- acetic acid adsorbed on α-cristobalite SiO2(101) with 4.9 F per nm², 0.61 intact molecules per nm²: HSE06-D3//r2SCAN+rVV10 (remark: not checked against measurements) adsorption energy (negative if bound) -0.50 eV
- RbIn4 (space group I4/mmm, No. 139), r2SCAN-relaxed structure: LAK product ρλ of resistivity and mean free path (constant mean free path, along a) 17.4 ×10⁻¹⁶ Ω m², product ρλ of resistivity and mean free path (constant mean free path, along c) 60.9 ×10⁻¹⁶ Ω m², product ρλ of resistivity and mean free path (constant mean free path, from the conductivity's mean over directions) 22.9 ×10⁻¹⁶ Ω m²
- Cu2O(100) with 5.6 bridging OH per nm² (a model of copper's native oxide), carrying the product of O-H* + MoCl5 → O-MoCl4* + HCl, reaction MoCl4* + H2 → MoHCl3* + HCl, 1.43 nm² periodic slab, gas held at 10 Pa: transition-state theory on HSE06-D3(BJ)//r2SCAN+rVV10 (remark: not checked against measurements; its electronic state is in doubt) Arrhenius activation energy of desorption of the gaseous product (250 °C) 0.29 eV, log10 of the rate constant of desorption of the gaseous product in s⁻¹ (250 °C) 12.0
- Si dangling bond (three O back bonds) near the interface of SiO2 with the polar faces of 4H-SiC, 4.6 Å into the amorphous SiO2 from interface 1, the Si face, (0001), of 4H-SiC against SiO2, total charge 0, reaction: Si-H + H2O → Si-OH + H2: r2SCAN + transition-state theory with a kT/h prefactor (remark: one path at one site in one model; not checked against measurements) log10 of the zero-point-corrected forward rate per second (at 125 °C) -8.0, log10 of the zero-point-corrected forward rate per second (at 400 °C) 0.8, log10 of the zero-point-corrected reverse rate per second (at 125 °C) -20.3, log10 of the zero-point-corrected reverse rate per second (at 400 °C) -6.5
- clean TiN(100), reaction OctSH → C8H17S* + H* (by S-H scission, on the surface's metal atoms; OctSH = 1-octanethiol), 1.78 nm² periodic slab, gas held at 10 Pa: transition-state theory on rev-vdW-DF2//r2SCAN+rVV10 (remark: this method missed its lab check on sticking probabilities; a structure isn't fully relaxed; crowded by its periodic images) Arrhenius activation energy of the reaction from the adsorbed state (250 °C) 0.59 eV, log10 of the rate constant of the reaction from the adsorbed state in s⁻¹ (250 °C) 7.4, log10 of the reverse rate constant in s⁻¹ (250 °C) 5.4, log10 of the reaction probability per collision (250 °C) -0.3
- freestanding (-111)-oriented monoclinic Hf0.5Zr0.5O2 (P21/c) thin film with a thickness of 3 cation layers, 4 H2O adsorbed on each side of the slab per 44 Å² cell, alternating Hf and Zr cation planes: r2SCAN+rVV10 (remark: not checked against measurements) surface stress along the cell's 6.73 Å edge (positive if tensile) 1.20 N/m, surface stress perpendicular to the cell's 6.73 Å edge (positive if tensile) 1.69 N/m, magnitude of the shear surface stress along the cell's 6.73 Å edge 0.11 N/m
- gallium monoarsenide (GaAs) (space group F-43m, No. 216), ordered alloy with silicon at a site fraction x = 1/8 on the arsenic sublattice, modeled as electrically neutral Ga8As7Si in a F-43m cell: PBEsol mean lattice constant a (of the host's cell) 5.652 Å
- slab model of the orthorhombic Pca21 HfO2 (011) surface (free-standing, 8 cation layers), Ps along c, 1×2 surface mesh, O²⁻ added to and removed from the positive and negative faces respectively, 1 each per 74 Å² cell: r2SCAN on r2SCAN+rVV10 geometries (remark: not checked against measurements; rough, as the bare film leaves this phase) energy change from the bare film (per pair of charges put on the faces, negative if favorable) 2.135 eV
- wurtzite zinc monoxide (space group P6_3mc, No. 186), N dopant on an O site neighboring a Zn self-interstitial, charge +2, spin 1/2, about C1 symmetry, nucleus: Zn with 3 O at 1.95 to 1.97 Å and 1 N at 2.09 Å, 2.09 Å from the atom with the most spin: HSE06 (remark: the isotropic part lacks core polarization) isotropic ⁶⁷Zn hyperfine coupling a -12.0 MHz, axial ⁶⁷Zn hyperfine coupling b (A∥ = a + 2b) 6.17 MHz
- gas-phase reaction WCp2H2 + NH3 → WCp2H(NH2) + H2: ωB97M(2)//PBE0-D3(BJ) (remark: not checked against measurements) reaction enthalpy at 298 K 66.5 kJ/mol
- adsorbate-free Ir (111) facet, I atom (bonded to Si, and to Ir of the surface; one of 2 alike) of intact adsorbed SiH2I2, coverage 0.98 × 10¹⁴ cm⁻²: r2SCAN ΔSCF on r2SCAN+rVV10 geometries (remark: its lab check passed, but had no case like this; at best metastable, as a reacted form is lower) core-level I 3d5/2 binding energy (from the Fermi level, calibrated to one measured line) 620.53 eV
- amorphous In-Ga-Zn oxide (In:Ga:Zn = 5:1:3), O atom (neighbours Zn at 1.88 Å (which has 3 O), Zn at 2.05 Å (5 O), In at 2.07 Å (4 O); H at 2.26 Å; 2.26 Å from the defect) at an O vacancy holding one H (charge -1; as H on metal; the missing O was bonded to 1 Ga and 2 Zn; nearest metals In at 1.6 Å, In at 1.8 Å, Zn at 1.9 Å, Zn at 3.5 Å and In at 3.6 Å): HSE06 ΔSCF on r2SCAN geometries (remark: not checked against measurements; a learned potential made the glass; it may ionize in a larger cell; metals trap two of the electrons, and in HSE06 such forms are almost never as stable as charge +1; without the cell's charged background, about 0.2 eV higher per unit of positive charge) core-level O 1s binding-energy shift (relative to its element's mean in the defect-free film) -1.54 eV
- W-substituted orthorhombic Pca2_1 HfO2 (W on 6.25% of cation sites) compensated by vacancies on 3.12% of cation sites, zero external stress, one Hf29W2O64 SQS supercell, one domain, index 1 for the long axis and 3 for the polar axis, pointing along P relative to fluorite: PBEsol (remark: not checked against measurements) piezoelectric constant d33 -2.4 pm/V, piezoelectric constant d31 -4.8 pm/V, piezoelectric constant d32 -1.7 pm/V, piezoelectric constant d15 -3.4 pm/V, piezoelectric constant d24 6.6 pm/V, piezoelectric constant d33,f of a clamped film (along c) -4.30 pm/V
- an isolated pair of neutral Ca and Mn atoms, lowest electronic state found: scalar-relativistic r2SCAN energy of the next electron configuration found above the lowest (0.3 Å apart) 0.81 eV, energy of the next electron configuration found above the lowest (0.35 Å apart) 0.97 eV, energy of the next electron configuration found above the lowest (0.4 Å apart) 0.70 eV, energy of the next electron configuration found above the lowest (0.45 Å apart) 0.40 eV, energy of the next electron configuration found above the lowest (0.5 Å apart) 0.15 eV, energy of the next electron configuration found above the lowest (0.9 Å apart) 0.89 eV
- NbAl3 (space group I4/mmm), (001) surface, D022 structure, 17.1 Å slab, relaxed in the 1×1 cell, cut between atomic planes 2.14 Å apart, with Al outermost on one side and Nb and Al on the other: r²SCAN (remark: may depend on the slab's thickness) work function (on the side cut with Al outermost) 4.26 eV, work function (on the side cut with Nb and Al outermost) 4.55 eV
- I⁻ production by DEA to gas-phase CBr2I with CBr2 as the neutral fragment: CCSD(T)//ωB97X-D3(BJ) (remark: not checked against measurements) thermochemical threshold energy at 0 K -1.30 eV
- (111)-oriented SrTiO3/BaTiO3 perovskite superlattice, 2 and 2 cation planes in turn, stress-free, space group Cm, pseudocubic axes a ≤ b ≤ c: PBEsol (remark: the same calculation in PBEsol on the r2SCAN+rVV10 structure missed its lab check) optical permittivity along a 6.16, optical permittivity along b 6.12, optical permittivity along c 6.07
- rhodium monosilicide (RhSi) (space group Pnma, No. 62), chemical (antisite) disorder, S_LRO = 0.90, versus 1 for the ordered crystal and 0 for random site occupancy: PBEsol (remark: a cell changed shape, which a film might not allow) density of states at the Fermi level 0.36 states/(eV atom), energy above the perfect crystal 0.129 eV/atom
- the reaction SiHCH3* → CH3* + SiH* on Ru(0001): harmonic transition-state theory on optB88-vdW//rev-vdW-DF2 (remark: the same calculation in rev-vdW-DF2 missed its lab check on barriers; the barrier may be far too high, as the path may not begin at the reactant's lowest pose) log10 of the backward rate constant in s⁻¹ (300 °C, per site at unit coverages) 7.1
- interstitial O2 in low-density a-InGaZnO4 (4.75 g/cm³), void-adjacent site whose q = 0 configuration is triplet O2 with neither O metal-bound: HSE06 (remark: a learned potential made the glass; not checked against measurements, and a related check on crystals missed; one site in one model) effective correlation energy U 0.71 eV
- gas-phase ion-pair formation e⁻ + NHMe → CH2=NH⁺ + H⁻ + e⁻, parent molecule: methylaminyl radical: CCSD(T)//ωB97X-D3(BJ) (remark: not checked against measurements) thermochemical threshold energy at 0 K 10.46 eV
- amorphous Si3N4 with 4.3 NH2 and 4.3 NH per nm², etch step (*N)2(*NH)Si(NH2) + HF(g) + HF(g) → (*N)(*NH)SiF(NH2) + *NH + HF(g) (HF breaking the Si-N back bond (to *N), with a second HF as the proton's relay), at the Si that starts bonded to N at 1.71, N at 1.71, N at 1.81 and N at 1.85 Å, whose 1.81 Å bond breaks, 1.16 nm² cell: transition-state theory on RPBE//r2SCAN+rVV10 (remark: r2SCAN+rVV10 missed its lab check on barriers; a higher saddle may lie on the way; a lower adsorbed state, with the proton already passed, may exist; a proton is already shared or passed in the adsorbed state; its edge-sharing tetrahedra may be unusually reactive; one patch of a glass that a learned potential made; one site of one small amorphous model; the surface is metastable, as it has a lower form) log10 of the rate constant of crossing the barrier in s⁻¹ (from the adsorbed state, 25 °C) -15.2, log10 of the rate constant of crossing the barrier in s⁻¹ (from the adsorbed state, 250 °C) -3.3, log10 of the rate constant of crossing the barrier in s⁻¹ (from the adsorbed state, 600 °C) 3.0
- gas-phase dissociation Ir(acac)(CO)⁺ → Ir(CO)⁺ + acac, acac: acetylacetonato: ωB97M-V//ωB97X-D3(BJ) (remark: not checked against measurements) dissociation energy at 0 K 4.59 eV
- amorphous In-Ga-Zn-O (In:Ga:Zn = 1:1:2), O atom (neighbours Zn at 1.88 Å (which has 4 O), Zn at 1.94 Å (4 O), Zn at 2.00 Å (4 O); 1.52 Å from the defect) at an O vacancy holding one H (charge -1; as H on metal; the missing O was bonded to 1 Ga and 2 Zn; nearest metals Zn at 1.6 Å, Zn at 1.9 Å, Ga at 2.0 Å, Zn at 2.9 Å and Ga at 3.3 Å): HSE06 ΔSCF on r2SCAN geometries (remark: not checked against measurements; a learned potential made the glass; it may ionize in a larger cell; metals trap two of the electrons, and in HSE06 such forms are almost never as stable as charge +1; without the cell's charged background, about 0.2 eV higher per unit of positive charge) core-level O 1s binding-energy shift (relative to its element's mean in the defect-free film) -1.46 eV
- bare alpha-Al2O3 (0001), F atom (bonded to C, and to Al of the surface) of intact adsorbed hexafluorobutadiene, coverage 0.73 × 10¹⁴ cm⁻²: PBEsol ΔSCF on r2SCAN+rVV10 geometries (remark: its lab check passed, but had no case like this) core-level F 1s binding energy (from the vacuum level of the adsorbate-free surface, calibrated to one measured line) 693.28 eV
- AlN(10-10) surface without adsorbates, reaction In(CH3)3(g) → In(CH3)2* + CH3* (dissociative adsorption; In(CH3)2 goes to the N atom and CH3 to the Al atom) at two bonded surface atoms (bare Al and bare N), A = 1.23 nm² per surface cell: rev-vdW-DF2//r2SCAN+rVV10 (remark: not checked against measurements) reaction energy (from the separated reactants to the product) -2.34 eV
- 1,3-dimethylimidazol-2-ylidene adsorbed on hydroxylated anatase TiO2(001), with 4.7 terminal OH per nm², 0.78 intact molecules per nm²: rev-vdW-DF2//r2SCAN+rVV10 (remark: not checked against measurements; the real surface's reconstruction is left out; at best metastable, as a reacted form is lower in r2SCAN+rVV10) adsorption energy (negative if bound) -1.31 eV
- Si(110) slab with one H adsorbed on each Si atom of the top layer, reaction Si-H* + SiMe3(NMe2) → Si-SiMe3* + HNMe2 (SiMe3(NMe2) = (dimethylamino)trimethylsilane), A = 1.25 nm² per cell: r2SCAN+rVV10 (remark: this method missed its lab check on barriers; a higher saddle may lie on the way; the saddle covers only part of the step) activation barrier (from the adsorbed state) 1.63 eV, transition-state energy (relative to the separated reactants) 1.21 eV
- Si2H6* dissociation to SiH3SiH2* + H* at the (111) surface of molybdenum: RPBE//rev-vdW-DF2 (remark: not checked against measurements) reaction energy (each species adsorbed separately) -1.62 eV
- pseudomorphic Re/Au(111): r2SCAN+rVV10 biaxial misfit strain (positive if stretched) (against its own hcp (0001)) 5.4 %
- LiNbO3 (space group R3c), LiNbO3-type structure, in tension along [2-1-10], other stresses relaxed: r²SCAN lowest phonon frequency (over a small supercell's wavevectors without the translations, negative if imaginary, at 7.5% tensile strain) 3.10 THz
- single Mo adatom on a WSe2 monolayer: rev-vdW-DF2 (remark: the same calculation in r2SCAN+rVV10 missed its lab check on metal adatoms) adsorption energy from the free atom (negative if bound) -0.851 eV